| Formula | System | Theory | Remark | Most stable charge state [e] |
|---|---|---|---|---|
| extra Mg atom in amorphous sp²-bonded BN | Fermi level in the centre of the gap | PBEsol on r²SCAN geometries | not checked against measurements; the glass is a bond-switching model; no lower charge was tried; this method may prefer other sites | 0.00 |